First-principles data

Li2O (space group Fm-3m), +3.6% biaxial strain in the (110) plane by rigid-ion Morse (force field) -> minimum optical phonon frequency ω<sub>min</sub> at the Γ point (imaginary modes negative) 420.0 1/cm
MoCrS<sub>4</sub> (space group P-6m2, #187), +1.2% biaxial strain in the (0001) plane by DFT-LDA -> minimum optical phonon frequency ω<sub>min</sub> at the Γ point (imaginary modes negative) 41.42 1/cm
RbKAu<sub>2</sub> (space group Fm-3m, #225), at 2 GPa by MACE-MPA-0 (machine-learned potential) -> minimum optical phonon frequency ω<sub>min</sub> at the Γ point (imaginary modes negative) 35.28 1/cm
La<sub>2</sub>Y<sub>2</sub>Sc<sub>2</sub>O<sub>9</sub> (space group P3m1, #156) by MACE-MPA-0 (machine-learned potential) -> minimum optical phonon frequency ω<sub>min</sub> at the Γ point (imaginary modes negative) 36.61 1/cm
CaHfAu<sub>10</sub> (space group P6/mmm, #191) by PET-OMat-S (machine-learned potential) -> minimum optical phonon frequency ω<sub>min</sub> at the Γ point (imaginary modes negative) -48.37 1/cm
ε-FeSi (space group P2<sub>1</sub>3, #198) by SevenNet-l3i5 (machine-learned potential) -> minimum optical phonon frequency ω<sub>min</sub> at the Γ point (imaginary modes negative) 139.0 1/cm
Cd<sub>2</sub>SSe (space group P-4m2, #115) by GGA-PBE -> minimum optical phonon frequency ω<sub>min</sub> at the Γ point (imaginary modes negative) 44.39 1/cm
MgCdZrGeO<sub>6</sub> (space group R3, #146) by SevenNet-0 (machine-learned potential) -> minimum optical phonon frequency ω<sub>min</sub> at the Γ point (imaginary modes negative) 91.99 1/cm
ThOs<sub>2</sub>Si<sub>2</sub> (space group I4/mmm, #139), -1.5% uniaxial strain along [001] by r2SCAN meta-GGA -> minimum optical phonon frequency ω<sub>min</sub> at the Γ point (imaginary modes negative) 97.96 1/cm
Hf<sub>5</sub>ZrN<sub>6</sub> (space group C2/m, #12) by PET-OMAD-S (machine-learned potential) -> minimum optical phonon frequency ω<sub>min</sub> at the Γ point (imaginary modes negative) 120.2 1/cm
beta-TeO<sub>3</sub>, -3% biaxial strain in the (0001) plane by GGA-PBEsol -> minimum optical phonon frequency ω<sub>min</sub> at the Γ point (imaginary modes negative) 193.7 1/cm, ⟨ε<sub>∞</sub>⟩ 5.295, long-wavelength index of refraction (isotropic average) 2.301
Y<sub>2</sub>GaAl<sub>2</sub>N<sub>5</sub> (space group R3m, #160) by PET-OMAD-S (machine-learned potential) -> minimum optical phonon frequency ω<sub>min</sub> at the Γ point (imaginary modes negative) 37.93 1/cm